ruthenium adsorption system on fcc rhodium (111) with one adsorbed atom per cell, 100 Å² surface cell / r2SCAN / mean Rh-Ru bond length between added atoms and the substrate 2.34 Å